crystal  system  functional  remark  average initial-state O 1s core-level binding energy shift relative to the same atoms in the defect-free structure [eV]
InGaZnO4 in the amorphous state  11 O atoms (those within 4 Å of the defect) at an O vacancy (charge 0; the missing O was bonded to 2 In and 2 Ga; nearest metals In at 1.6 Å, Ga at 2.0 Å, Ga at 2.4 Å, In at 2.6 Å and Zn at 2.9 Å)  r2SCAN meta-GGA  not checked against measurements; a learned potential made the glass  0.13